Relaxed structures from a DFT study of interstitial Be at the threading screw (c-type) dislocation in GaN (P63mc)

They can include metastable forms and reference structures, such as a clean host or a free molecule. Learned potentials proposed many of the starting structures, and made any amorphous part.

The defect in the dipole's cell (BeGa336N336, charge +1, net moment 1 μB), relaxed in r2SCAN:
673
Lattice="17.5781 -19.2567 2.5678 20.6375 19.2567 -2.5087 0 0 10.3674" pbc="T T T"
N 15.418 13.266 -1.373
N 16.978 10.523 -1.328
N 23.315 10.567 -1.302
N 24.905 13.325 -1.286
N 20.145 10.55 -1.237
N 18.567 13.304 -1.175
N 21.735 13.322 -1.152
N 23.313 16.088 -0.979
Ga 13.749 8.703 -0.904
Ga 26.519 8.724 -0.891
N 20.15 16.076 -0.933
Ga 15.361 11.432 -0.782
Ga 15.341 5.956 -0.652
Ga 24.899 6.004 -0.688
Ga 16.944 8.698 -0.674
Ga 23.322 8.733 -0.669
Ga 24.928 11.471 -0.729
Ga 20.133 8.717 -0.594
Ga 18.544 11.453 -0.607
Ga 21.734 11.469 -0.591
Ga 16.959 14.194 -0.551
Ga 18.534 5.964 -0.508
Ga 21.72 5.98 -0.517
Ga 23.33 14.216 -0.5
Ga 23.296 3.244 -0.361
Ga 20.142 14.207 -0.447
Ga 16.943 3.218 -0.328
Ga 20.124 3.227 -0.285
N 4.264 3.238 -0.235
Ga 18.56 16.95 -0.222
Ga 21.727 16.961 -0.21
Ga 12.207 0.477 0.006
Ga 15.375 0.47 -0.015
Ga 18.544 0.47 -0.004
Ga 21.698 0.481 -0.002
N 32.811 3.199 0.018
N 7.503 3.229 0.08
Ga 2.643 2.288 0.246
N 9.308 0.321 0.285
Ga 23.365 -2.267 0.369
Ga 5.834 2.284 0.374
Ga 34.471 2.259 0.398
N 28.293 -3.161 0.535
Ga 13.825 -2.289 0.471
N 31.223 5.95 0.474
N 9.05 5.956 0.518
Ga 26.567 -2.25 0.611
Ga 31.251 2.225 0.681
N 29.553 3.18 0.658
N 10.616 8.71 0.709
N 29.657 8.726 0.732
N 29.803 -5.956 0.835
Ga 24.972 -5.019 0.786
N 8.96 -3.157 0.779
N 10.729 3.221 0.829
N 7.435 -5.932 0.922
Ga 12.246 -5.043 0.899
Ga 10.652 -2.276 0.909
Ga 9.048 2.4 0.889
Ga 7.393 5.04 0.889
Ga 32.87 5.007 0.851
N 28.056 5.968 0.923
N 12.215 5.951 0.985
Ga 10.651 -7.785 1.137
Ga 26.565 -7.776 1.092
N 13.788 8.702 1.051
N 26.484 8.735 1.065
Ga 28.155 -5.002 1.21
N 31.505 -3.257 1.179
Ga 8.982 7.79 1.163
N 15.395 11.431 1.171
N 24.902 11.498 1.226
N 5.827 -3.17 1.326
N 26.38 3.29 1.311
Ga 29.7 5.008 1.308
N 15.363 5.927 1.304
N 24.86 6 1.265
N 16.961 8.687 1.279
N 23.298 8.739 1.284
N 18.554 11.465 1.346
Ga 9.068 -5.002 1.362
Be 29.05 0.06 1.403
N 13.788 3.148 1.441
Ga 10.578 5.043 1.405
N 18.537 5.938 1.446
N 21.706 5.96 1.436
N 20.129 8.712 1.358
N 21.723 11.486 1.362
N 16.983 14.219 1.403
Ga 7.48 -7.782 1.497
Ga 29.739 -7.791 1.466
N 34.577 -3.191 1.544
N 27.647 0.6 1.548
Ga 12.159 7.798 1.549
Ga 28.114 7.803 1.54
N 20.145 14.237 1.507
N 23.316 14.252 1.455
N 16.951 3.171 1.628
N 23.274 3.206 1.593
Ga 31.374 -5.095 1.718
Ga 29.911 -2.369 1.651
N 7.184 -0.382 1.696
N 20.12 3.187 1.669
Ga 13.753 10.542 1.662
Ga 26.524 10.564 1.716
N 18.56 16.992 1.732
N 21.726 17.001 1.744
Ga 5.881 -5.042 1.791
N 4.19 -0.396 1.821
Ga 27.972 2.412 1.846
Ga 26.483 5.124 1.811
Ga 15.343 7.79 1.848
Ga 24.912 7.837 1.845
Ga 7.407 -2.278 1.9
N 1.069 -0.414 1.865
N 33.094 -0.396 1.881
N 36.163 -0.421 1.932
N 15.386 0.402 1.942
N 24.812 0.43 1.917
Ga 13.748 5.041 1.877
Ga 16.954 10.524 1.905
Ga 23.329 10.568 1.93
Ga 15.381 13.244 1.866
Ga 24.932 13.314 1.943
N 12.234 0.322 1.969
N 18.547 0.421 1.951
N 21.697 0.432 1.953
Ga 18.54 7.793 2.001
Ga 21.728 7.813 1.999
Ga 20.14 10.549 1.995
N 30.226 -0.505 2.096
Ga 12.216 2.255 2.058
Ga 16.941 5.047 2.099
Ga 23.312 5.076 2.072
Ga 18.55 13.285 2.056
Ga 21.737 13.303 2.079
Ga 4.259 -2.287 2.203
Ga 32.983 -2.301 2.185
Ga 24.874 2.332 2.245
N 2.64 2.35 2.202
Ga 20.129 5.056 2.158
N 15.411 -16.03 2.316
N 18.627 -16.022 2.262
N 16.994 -2.337 2.27
N 20.18 -2.33 2.251
N 23.372 -2.327 2.326
Ga 8.786 0.361 2.314
Ga 15.369 2.295 2.317
N 5.822 2.372 2.323
Ga 20.139 16.039 2.297
Ga 23.328 16.052 2.25
N 13.819 -2.352 2.424
Ga 18.542 2.302 2.391
Ga 21.713 2.313 2.381
N 34.485 2.345 2.358
N 17.007 -13.291 2.508
N 20.22 -13.285 2.519
N 18.599 -5.076 2.479
N 21.796 -5.07 2.529
N 18.608 -10.551 2.609
N 17.003 -7.817 2.627
N 20.206 -7.811 2.616
N 15.405 -5.081 2.576
N 26.594 -2.306 2.58
Ga 2.627 0.462 2.605
Ga 5.72 0.471 2.61
N 31.291 2.38 2.648
N 13.791 -13.3 2.657
N 23.43 -13.289 2.704
N 15.4 -10.557 2.684
N 21.816 -10.547 2.69
N 24.995 -5.051 2.74
Ga 13.842 -0.456 2.749
Ga 16.981 -0.455 2.693
Ga 20.134 -0.449 2.692
Ga 23.274 -0.435 2.709
Ga 26.399 -0.384 2.712
Ga 34.616 0.445 2.71
Ga 37.715 0.456 2.682
Ga 17.029 -16.973 2.813
N 13.804 -7.818 2.791
N 23.407 -7.801 2.76
Ga 31.667 0.522 2.782
N 7.435 5.043 2.843
N 32.859 5.081 2.806
N 12.196 -10.548 2.908
N 25.014 -10.548 2.926
N 12.219 -5.08 2.853
N 10.664 -2.364 2.879
N 8.982 2.228 2.858
N 26.595 -7.799 3.047
Ga 18.596 -3.207 2.97
Ga 21.775 -3.197 3.005
Ga 4.213 3.215 2.992
Ga 15.422 -14.23 3.131
Ga 18.613 -14.22 3.068
N 10.608 -7.774 3.095
Ga 15.431 -3.215 3.058
Ga 10.805 -0.502 3.088
N 9.03 7.769 3.121
Ga 21.797 -14.218 3.159
Ga 17.016 -11.473 3.24
Ga 20.202 -11.465 3.245
Ga 17.017 -5.967 3.198
Ga 20.196 -5.956 3.179
N 28.18 -5.069 3.164
Ga 24.967 -3.162 3.17
Ga 32.908 3.208 3.234
Ga 15.425 -8.726 3.339
Ga 18.608 -8.716 3.256
Ga 21.792 -8.706 3.326
Ga 23.378 -5.941 3.311
N 9.013 -4.983 3.324
Ga 12.291 -3.234 3.346
Ga 7.38 3.17 3.3
N 29.642 5.014 3.267
Ga 13.826 -11.48 3.388
Ga 23.383 -11.463 3.412
N 29.781 -7.794 3.422
Ga 13.844 -5.977 3.377
N 10.627 4.977 3.368
Ga 24.968 -8.707 3.547
N 7.437 -7.754 3.455
N 12.201 7.761 3.507
N 28.069 7.787 3.497
Ga 12.235 -8.717 3.567
Ga 26.539 -5.953 3.618
N 29.888 -2.588 3.57
N 13.787 10.537 3.618
Ga 10.647 -11.482 3.679
Ga 10.652 -5.943 3.724
N 31.428 -5.113 3.666
N 5.851 -4.979 3.749
Ga 28.141 -3.243 3.737
Ga 8.979 5.935 3.745
Ga 31.292 5.933 3.698
N 26.489 10.56 3.671
N 27.964 2.283 3.785
N 13.791 4.994 3.834
N 26.451 5.061 3.764
N 15.372 7.77 3.804
N 24.889 7.813 3.799
N 15.381 13.304 3.817
Ga 9.064 -8.704 3.9
Ga 28.145 -8.705 3.884
N 7.432 -2.16 3.861
Ga 29.659 3.18 3.862
Ga 10.57 8.71 3.937
N 16.966 10.538 3.858
N 20.139 10.555 3.948
N 23.312 10.567 3.883
N 24.901 13.326 3.898
Ga 9.067 -3.168 3.992
N 12.246 2.189 4.007
N 23.293 5.047 4.025
N 18.548 7.782 3.954
N 21.719 7.8 3.952
Ga 29.703 8.708 3.959
N 18.552 13.315 4.01
N 21.727 13.325 4.033
Ga 29.741 -5.96 4.055
Ga 7.479 -5.937 4.149
N 32.984 -2.279 4.136
Ga 29.82 -0.711 4.05
Ga 10.603 3.172 4.053
N 16.958 5.015 4.053
N 20.128 5.03 4.111
N 4.263 -2.233 4.159
N 24.855 2.292 4.199
Ga 12.158 5.949 4.213
Ga 28.111 5.958 4.152
N 23.302 16.09 4.206
N 15.374 2.248 4.271
N 18.543 2.265 4.345
N 21.708 2.276 4.335
Ga 13.749 8.709 4.28
Ga 26.522 8.721 4.293
N 20.127 16.083 4.252
Ga 31.397 -3.333 4.448
Ga 15.347 11.455 4.401
N 5.85 0.538 4.54
Ga 26.487 3.261 4.543
Ga 15.343 5.96 4.533
Ga 24.908 5.995 4.5
Ga 16.94 8.707 4.509
Ga 23.323 8.731 4.517
Ga 24.927 11.47 4.454
Ga 5.896 -3.182 4.554
N 16.953 -0.493 4.647
N 20.13 -0.486 4.646
N 2.662 0.503 4.557
N 37.701 0.493 4.636
Ga 20.131 8.72 4.59
Ga 18.538 11.461 4.577
Ga 21.731 11.471 4.594
Ga 16.941 14.209 4.632
N 13.751 -0.503 4.703
N 23.283 -0.481 4.662
N 26.389 -0.454 4.677
N 31.367 0.411 4.718
N 34.535 0.479 4.666
Ga 13.752 3.214 4.67
Ga 18.535 5.967 4.676
Ga 21.722 5.982 4.667
Ga 20.133 14.212 4.738
Ga 23.326 14.217 4.684
N 17.034 -16.915 4.77
Ga 34.535 -3.235 4.767
Ga 28.04 0.477 4.84
Ga 23.307 3.248 4.821
N 18.581 -3.231 4.924
Ga 7.481 -0.407 4.94
N 4.259 3.243 4.948
Ga 16.946 3.218 4.857
Ga 20.129 3.228 4.899
N 18.616 -14.172 5.022
N 15.376 -3.234 5.013
N 21.786 -3.226 4.962
N 10.426 -0.354 5.044
Ga 18.528 16.954 4.964
Ga 21.713 16.962 4.974
N 15.418 -14.176 5.086
N 21.813 -14.168 5.112
N 20.203 -5.967 5.133
N 24.998 -3.217 5.133
Ga 1.075 -0.464 5.1
Ga 4.26 -0.454 5.061
Ga 32.946 -0.518 5.141
Ga 24.851 0.525 5.139
N 17.009 -11.441 5.193
N 20.213 -11.438 5.198
N 18.607 -8.705 5.209
N 16.995 -5.97 5.152
Ga 36.12 -0.48 5.172
Ga 12.192 0.484 5.213
Ga 15.371 0.471 5.173
Ga 18.547 0.471 5.182
Ga 21.711 0.484 5.184
N 32.828 3.208 5.195
N 13.807 -11.445 5.342
N 15.401 -8.708 5.293
N 21.814 -8.705 5.28
N 13.787 -5.967 5.332
N 23.412 -5.962 5.268
N 12.151 -3.206 5.308
N 7.496 3.232 5.263
N 23.416 -11.453 5.366
N 9.242 0.419 5.41
Ga 2.641 2.29 5.43
Ga 15.445 -16.051 5.542
Ga 18.62 -16.045 5.49
N 12.196 -8.71 5.523
N 25.014 -8.714 5.504
Ga 16.994 -2.287 5.499
Ga 20.178 -2.281 5.48
N 10.607 -11.473 5.636
N 26.614 -5.95 5.579
Ga 23.362 -2.263 5.552
Ga 5.825 2.29 5.562
Ga 34.478 2.261 5.58
Ga 17.021 -13.299 5.738
Ga 20.201 -13.293 5.748
N 10.586 -5.943 5.682
Ga 18.602 -5.039 5.709
N 28.234 -3.164 5.698
Ga 13.815 -2.286 5.655
N 9.052 5.954 5.703
N 31.232 5.951 5.658
Ga 18.609 -10.544 5.839
N 28.194 -8.72 5.841
Ga 20.201 -7.789 5.847
Ga 15.419 -5.044 5.807
Ga 21.787 -5.03 5.759
Ga 26.543 -2.249 5.78
Ga 31.276 2.217 5.838
N 29.598 3.187 5.819
Ga 13.84 -13.302 5.884
Ga 23.383 -13.302 5.93
Ga 15.424 -10.551 5.914
Ga 21.795 -10.542 5.919
N 9.02 -8.707 5.855
Ga 17.014 -7.795 5.858
N 10.618 8.711 5.893
N 29.657 8.72 5.916
Ga 13.829 -7.8 6.02
Ga 23.386 -7.782 5.989
N 29.784 -5.944 6.014
Ga 24.969 -5.013 5.971
N 8.944 -3.153 5.966
N 10.733 3.219 6.026
Ga 32.876 5.006 6.038
Ga 12.237 -10.556 6.135
N 7.431 -5.932 6.105
Ga 12.239 -5.036 6.083
Ga 10.63 -2.272 6.123
Ga 9.041 2.398 6.083
Ga 7.392 5.042 6.073
N 28.069 5.952 6.108
Ga 24.977 -10.546 6.155
N 12.217 5.952 6.168
N 13.79 8.703 6.235
N 26.487 8.725 6.248
Ga 10.649 -7.784 6.322
Ga 26.563 -7.773 6.276
Ga 8.984 7.791 6.347
Ga 28.142 -4.986 6.393
N 31.37 -3.158 6.382
N 15.392 11.443 6.352
N 24.903 11.492 6.409
Ga 9.062 -5.002 6.547
N 5.82 -3.17 6.511
N 26.472 3.181 6.496
Ga 29.714 4.998 6.49
N 15.364 5.925 6.489
N 24.889 5.961 6.452
N 16.96 8.689 6.462
N 20.133 8.709 6.542
N 23.308 8.724 6.469
N 18.555 11.465 6.53
N 21.726 11.481 6.546
Ga 29.735 -7.78 6.646
N 13.79 3.141 6.63
Ga 10.581 5.043 6.595
N 18.541 5.935 6.63
N 21.717 5.951 6.621
N 16.985 14.227 6.585
N 23.317 14.25 6.638
Ga 7.479 -7.782 6.681
N 34.528 -3.17 6.724
Ga 12.161 7.798 6.734
Ga 28.115 7.79 6.723
N 20.147 14.236 6.69
Ga 29.724 -2.188 6.765
N 16.957 3.168 6.813
N 23.311 3.186 6.779
Ga 13.757 10.542 6.846
Ga 31.325 -5.035 6.896
N 7.169 -0.381 6.874
N 28.213 0.36 6.856
N 20.134 3.181 6.854
Ga 26.523 10.556 6.899
N 18.567 16.994 6.915
N 21.73 17.001 6.927
Ga 5.878 -5.041 6.975
N 4.178 -0.394 7.01
Ga 28.11 2.297 6.969
Ga 26.518 5.059 6.979
Ga 15.344 7.788 7.032
Ga 24.924 7.812 7.026
Ga 15.379 13.257 7.043
Ga 7.396 -2.266 7.089
N 1.042 -0.412 7.053
N 32.906 -0.383 7.098
N 36.092 -0.414 7.125
N 15.392 0.396 7.128
N 18.563 0.419 7.136
N 21.74 0.425 7.138
N 24.923 0.417 7.094
Ga 13.748 5.036 7.061
Ga 16.953 10.528 7.087
Ga 23.333 10.558 7.112
Ga 24.932 13.308 7.126
N 12.227 0.293 7.16
Ga 12.223 2.23 7.25
Ga 18.541 7.792 7.184
Ga 21.733 7.806 7.183
Ga 20.141 10.546 7.178
Ga 18.551 13.286 7.239
N 29.484 -0.278 7.288
Ga 16.943 5.045 7.283
Ga 20.135 5.053 7.341
Ga 23.325 5.061 7.255
Ga 21.739 13.299 7.262
N 18.626 -16.02 7.445
Ga 4.253 -2.286 7.387
N 20.191 -2.33 7.435
Ga 32.914 -2.3 7.375
Ga 24.919 2.314 7.44
N 2.631 2.35 7.386
Ga 23.331 16.05 7.433
N 15.416 -16.028 7.499
N 17.001 -2.339 7.453
N 23.397 -2.329 7.511
Ga 8.803 0.347 7.508
Ga 15.374 2.29 7.502
N 34.455 2.343 7.538
N 5.812 2.372 7.511
Ga 20.143 16.039 7.48
N 13.825 -2.364 7.606
Ga 18.55 2.3 7.575
Ga 21.732 2.309 7.564
N 17.009 -13.29 7.692
N 20.219 -13.283 7.702
N 18.603 -5.075 7.662
N 21.802 -5.067 7.713
N 13.795 -13.298 7.841
N 18.61 -10.55 7.792
N 17.006 -7.817 7.811
N 20.209 -7.81 7.8
N 15.41 -5.085 7.76
N 26.631 -2.373 7.753
Ga 26.505 -0.462 7.838
Ga 2.612 0.462 7.789
Ga 5.722 0.469 7.793
N 31.236 2.409 7.831
N 23.431 -13.286 7.886
N 15.403 -10.558 7.868
N 21.817 -10.545 7.873
N 23.41 -7.801 7.943
N 25.002 -5.053 7.927
Ga 13.836 -0.466 7.928
Ga 16.989 -0.456 7.876
Ga 20.157 -0.448 7.874
Ga 23.333 -0.437 7.891
Ga 34.509 0.444 7.893
Ga 31.379 0.53 7.896
Ga 37.675 0.454 7.865
Ga 17.031 -16.973 7.998
N 13.808 -7.824 7.974
N 12.228 -5.098 8.034
N 8.963 2.262 8.046
N 7.424 5.058 8.027
N 32.848 5.068 7.995
N 12.198 -10.549 8.091
N 25.017 -10.545 8.111
N 10.681 -2.426 8.078
N 26.602 -7.789 8.233
Ga 15.437 -3.217 8.24
Ga 18.604 -3.206 8.153
Ga 21.789 -3.193 8.188
Ga 4.205 3.215 8.175
Ga 15.424 -14.229 8.316
Ga 18.613 -14.219 8.252
Ga 21.796 -14.214 8.343
N 10.609 -7.781 8.278
Ga 10.714 -0.544 8.281
N 9.03 7.771 8.304
Ga 17.017 -11.474 8.424
Ga 20.203 -11.463 8.429
Ga 18.611 -8.715 8.44
Ga 17.022 -5.967 8.382
Ga 20.201 -5.954 8.362
N 28.209 -5.049 8.357
Ga 24.99 -3.168 8.369
Ga 32.876 3.188 8.422
Ga 15.428 -8.728 8.523
Ga 21.794 -8.705 8.51
Ga 23.384 -5.941 8.495
N 9.012 -5.003 8.506
Ga 12.305 -3.254 8.538
Ga 7.374 3.184 8.473
N 29.626 5.018 8.456
Ga 13.828 -11.48 8.572
Ga 23.385 -11.46 8.595
N 7.435 -7.763 8.638
N 29.786 -7.792 8.604
Ga 13.851 -5.986 8.56
N 10.623 4.978 8.554
Ga 24.974 -8.702 8.73
N 29.936 -2.422 8.736
N 12.2 7.758 8.691
N 28.067 7.793 8.68
Ga 12.238 -8.719 8.75
Ga 26.556 -5.939 8.801
N 31.419 -5.078 8.844
N 13.792 10.528 8.802
Ga 10.649 -11.483 8.862
Ga 10.656 -5.95 8.906
N 5.851 -4.988 8.933
Ga 28.212 -3.225 8.926
N 27.912 2.299 8.931
N 26.441 5.068 8.933
Ga 8.975 5.937 8.926
Ga 31.285 5.93 8.882
N 26.49 10.562 8.854
N 7.437 -2.185 9.046
N 13.788 4.991 9.018
N 15.373 7.766 8.987
N 24.888 7.815 8.978
Ga 9.063 -8.709 9.083
Ga 28.149 -8.703 9.067
Ga 29.621 3.196 9.067
N 18.552 7.777 9.136
N 21.721 7.797 9.135
Ga 10.57 8.708 9.12
Ga 29.702 8.709 9.142
Ga 29.754 -5.964 9.245
Ga 9.079 -3.188 9.165
N 12.232 2.181 9.195
Ga 10.563 3.154 9.197
N 16.956 5.013 9.237
N 23.291 5.042 9.208
Ga 7.479 -5.946 9.333
N 33.008 -2.264 9.319
N 4.268 -2.237 9.341
N 20.127 5.027 9.293
Ga 28.099 5.969 9.334
Ga 29.688 -0.633 9.373
N 24.845 2.277 9.393
Ga 12.153 5.944 9.396
N 15.369 2.248 9.454
N 18.539 2.264 9.528
N 21.7 2.273 9.516
Ga 31.41 -3.296 9.61
Ga 5.897 -3.193 9.734
N 2.669 0.502 9.74
N 5.88 0.524 9.729
Ga 26.448 3.298 9.729
N 16.954 -0.495 9.83
N 20.123 -0.489 9.826
N 23.259 -0.49 9.838
N 26.301 -0.539 9.769
N 31.321 0.408 9.85
N 34.527 0.489 9.835
N 37.701 0.495 9.816
Ga 13.743 3.211 9.849
N 13.765 -0.511 9.886
N 17.018 -16.917 9.954
Ga 34.544 -3.231 9.956
Ga 27.784 0.615 9.965
N 18.584 -3.233 10.108
N 21.788 -3.229 10.145
Ga 7.516 -0.441 10.102
N 18.611 -14.175 10.206
N 15.382 -3.238 10.197
Ga 4.27 -0.458 10.239
N 15.41 -14.183 10.271
N 21.808 -14.167 10.296
N 16.997 -5.973 10.336
N 20.203 -5.968 10.316
N 25.011 -3.222 10.331
Ga 1.077 -0.463 10.279
Ga 32.926 -0.498 10.293
Ga 36.114 -0.473 10.345
N 10.497 -0.432 10.268
Ga 24.825 0.496 10.328
N 17.007 -11.445 10.377
N 20.211 -11.439 10.382
N 18.607 -8.707 10.393
N 13.804 -11.451 10.527
N 23.413 -11.448 10.55
N 15.402 -8.713 10.477
N 21.813 -8.705 10.464
N 13.793 -5.975 10.516
N 23.413 -5.964 10.452
N 12.174 -3.224 10.5
Ga 15.425 -16.061 10.726
Ga 18.609 -16.049 10.674
N 12.197 -8.713 10.707
N 25.016 -8.712 10.687
Ga 16.997 -2.288 10.682
Ga 20.179 -2.283 10.662
N 10.605 -11.476 10.82
N 26.623 -5.95 10.76
Ga 17.015 -13.304 10.921
Ga 20.197 -13.294 10.932
N 10.592 -5.946 10.865
Ga 18.602 -5.04 10.892
Ga 21.788 -5.032 10.942
Ga 18.606 -10.546 11.023
N 9.021 -8.708 11.039
N 28.197 -8.723 11.025
Ga 17.014 -7.798 11.041
Ga 20.2 -7.789 11.03
Ga 15.421 -5.047 10.99
Ga 13.832 -13.31 11.067
Ga 23.377 -13.296 11.114
Ga 15.422 -10.555 11.098
Ga 21.792 -10.54 11.103
Ga 13.831 -7.804 11.205
Ga 23.385 -7.783 11.172
Ga 12.236 -10.559 11.319
Ga 24.976 -10.545 11.338
